Computed values

Calculations on the (101) surface of O₂V(R) (d_slab = 11.9 Å) with r2SCAN yield a mean distance to the nearest neighbour of 1.793 Å, a distance between the film's outermost nuclei of 11.10 Å and a shortest distance between two atoms of 1.665 Å.

With PBEsol, we obtain for the neutral Ba self-interstitial in Au₃BaSi in I4mm, no. 107 (supercell size: 25 atoms) a density of states within about 0.4 eV of the Fermi level of 0.389 states/eV per atom.

Calculations on Ru at the Ir position (site 1 of 2) in Ir₂Si in Pnma, no. 62 (sublattice concentration 1/16) with PBEsol yield a substitution energy of -0.10 eV.

With MACE-MPA-0 (machine-learned potential), we obtain for N₂Nb₃ in R3̄c, no. 167 a volume of 12.6 Å³ per atom.

Calculations on neutral H in an interstitial position in Al₃Ga₃N₇Sc in Cm, no. 8 (42-atom supercell, referenced to the pure elements) with PET-OMat-S+D3(BJ) (machine-learned potential) yield a formation energy of 0.64 eV.

With r2SCAN, we obtain for Sb substituting for Se in TiSn3S6Se2 in C2 (1 in 4) a lattice constant a of 12.75 Å, a lattice constant b of 7.503 Å, a lattice constant c of 7.271 Å and a change in volume per atom of 1.590 %.

Calculations on Bi substituting for Zr in Hf2ZrS3Se3 in R3 (1 in 4) with rev-vdW-DF2 (remark: doubtful: it includes the strain energy of another functional's geometry) yield a substitution energy of 4.41 eV.

With r2SCAN+rVV10, we obtain for the (112̄0) surface of GeNiZr in P6₃mc, no. 186 (d_slab = 6.1 Å) a surface energy of 2.51 J/m².

With HSE06, we obtain for the (100) surface of Sc3SeS2 in Immm (5.5 Å film) (remark: doubtful: it includes the strain energy of another functional's geometry) a surface energy of 0.93 J/m².

With MACE-MPA-0 (machine-learned potential), we obtain for La2PdAs in Cmcm a formation energy of -1.16 eV per atom.

Calculations on Cl at the O position in Ca₆Mg₂O in Fm3̄m, no. 225 (sublattice concentration 1/4) with PBEsol yield a density of states within about 0.4 eV of the Fermi level of 0.853 states/eV per atom.

With HSE12s, we obtain for Sb at the P position (8-fold site) in Cu₂La₂P₃ in P1̄, no. 2 (sublattice concentration 1/12) a density of states within about 0.4 eV of the Fermi level of 0.056 states/eV per atom.

Calculations on Ga at the Ge position (9-fold site) in Ge₅SiTa₁₀ in I422, no. 97 (with 20% gallium) with BEEF-vdW yield a density of states within about 0.4 eV of the Fermi level of 0.318 states/eV per atom.

Calculations on Ag substituting for Co (12-fold site) in Co2Al5 in P63/mmc (1 in 8) with OFR2 yield a density of states within about 0.4 eV of the Fermi level of 0.297 states/eV per atom.

With PET-OMAD-S (machine-learned potential), we obtain for Al₅As₂Sb₃ in R3m, no. 160 an elastic constant C44 of 26.12 GPa, a Poisson's ratio (Hill average) of 0.277, a Vickers hardness (empirical estimate) of 4.335 GPa, a longitudinal speed of sound in a polycrystal of 4.785 km/s, a transverse speed of sound in a polycrystal of 2.658 km/s and an elastic Debye temperature of 295.4 K.

Calculations on Cu at the Zn position (8-fold site) in BaMg₆Zn₄ in P6̄m2, no. 187 (sublattice concentration 1/12) with r2SCAN+SOC (remark: doubtful: it includes the strain energy of another functional's geometry) yield a substitution energy of 0.34 eV.